First-principles data

Within r2SCAN, CuAl2 (I4/mcm) (C16 structure, in tension along [100], other stresses relaxed) (remark: not checked against measurements) is found to have an ε_eng at peak tensile stress of 11.2 %. TaAl3 (I4/mmm) (D022 structure, in tension along [101], other stresses relaxed) was studied in PBEsol (remark: not checked against measurements), where its ε_eng at peak tensile stress equals 15 %. ScN (Fm-3m) (in tension along [111], other stresses relaxed) was studied in r2SCAN (remark: not checked against measurements; in r2SCAN an instability sets in before the peak), where its ε_eng at peak tensile stress equals 37.5 %. Within RPBE, ZnTe (zinc telluride) (F-43m) (tensile loading in the [100] direction, uniaxial stress state) (remark: not checked against measurements; in r2SCAN an instability sets in before the peak) is found to have an ε_eng at peak tensile stress of 40 %.